monoclinic HfO2 in P21/c, vacancy of O next to interstitial H, charge -2, at a 4-fold site of O, C1 symmetry | RPBE at r2SCAN's lattice | minimum H-Hf bond distance at the defect site: 1.961 Å